Calculated properties

Q: What does r2SCAN+rVV10 give for a freestanding sheet of monoclinic AgSeO3 (P21/m) (2 ML)?
A: The mean density of states in a window of roughly ±0.2 eV centred on EF is 0.597 states/eV per atom.

Task: estimate the SG4 result for a (010) slab of monoclinic cesium platinum oxide (Cs4PtO4) (C2/m) (slab thickness = 13.2 Å).
Answer: mean density of states in a window of roughly ±0.2 eV centred on EF 1.304 states/eV per atom